Calculations on Sn on Si's site next to interstitial Ni in diamond cubic Si in Fd-3m (charge +1, spin 1/2, about Cs symmetry, nucleus: Ni with 5 Si at 2.26 to 2.38 Å and 1 Sn at 2.52 Å, part of the defect and with the most spin) with HSE06 (remark: transition-metal guests' couplings missed their lab check; sensitive to the k-mesh; much of the isotropic part may be the PAW potential's error; the orbital term is left out, and may be large) yield a nickel-61 hyperfine coupling tensor eigenvalue closest to zero of 3.74 MHz, a nickel-61 hyperfine interaction tensor eigenvalue of second-largest magnitude of 3.78 MHz, a ⁶¹Ni A-tensor principal value of greatest magnitude of 138 MHz and a core-polarization contribution to the ⁶¹Ni isotropic hyperfine coupling constant of 45.1 MHz.